formula  system  functional  remark  log10 of the desorption rate constant in s⁻¹ at 200 °C  log10 of the desorption rate constant in s⁻¹ at 300 °C  log10 of the desorption rate constant in s⁻¹ at 400 °C
HF adsorbate on Al-terminated γ-TiAl (110)  -  detailed balance with unit sticking on r2SCAN+rVV10//rev-vdW-DF2  the same calculation in rev-vdW-DF2 missed its lab check on binding energies; some starts fell apart, so it may be short-lived; the slab's lower magnetic state isn't used  10.9  11.3  11.6
Hacac/Rh(111)  Hacac: acetylacetone (enol)  detailed balance with unit sticking on optB88-vdW//rev-vdW-DF2  the same calculation in rev-vdW-DF2 missed its lab check on binding energies  3.2  6.0  8.0
Cu(P(CH3)3)Cp adsorbed on Cu(111)  -  detailed balance with unit sticking on rev-vdW-DF2  this method missed its lab check on binding energies  5.0  7.2  8.6
CH3NH2 surface species on a NiSi2(111) slab with silicon termination  -  detailed balance with unit sticking on rev-vdW-DF2  this method missed its lab check on binding energies  6.0  7.8  9.0
CH3C(O)NCH2 on the (0001) surface of ruthenium  -  detailed balance with unit sticking on optB88-vdW//rev-vdW-DF2  the same calculation in rev-vdW-DF2 missed its lab check on binding energies  -10.8  -5.6  -1.9
CH3CH(CH3)NCCH2 surface species on a CoSi2(111) slab with silicon termination  -  detailed balance with unit sticking on optB88-vdW//rev-vdW-DF2  the same calculation in rev-vdW-DF2 missed its lab check on binding energies  -5.4  -1.1  1.9
BCl3 on the (111) surface of molybdenum  -  detailed balance with unit sticking on optB88-vdW//rev-vdW-DF2  the same calculation in rev-vdW-DF2 missed its lab check on binding energies  -11.2  -6.5  -3.2
Al(CH3)3 on the (111) surface of nickel  -  detailed balance with unit sticking on optB88-vdW//rev-vdW-DF2  the same calculation in rev-vdW-DF2 missed its lab check on binding energies; some starts fell apart, so it may be short-lived  2.8  5.4  7.1